crystal, theory, remark, "ΔH‡ (298 K), one step [kJ/mol]", one-step activation free energy at 298 K and 1 bar [kJ/mol], one-step activation free energy at 500 K and 1 bar [kJ/mol], one-step activation free energy at 700 K and 1 bar [kJ/mol]
gas-phase reaction Zr(iPr)(NMe2)3 → ZrH(NMe2)3 + propene, ωB97M-V//PBE0-D3(BJ), not checked against measurements, 123.5, 128, 130, 133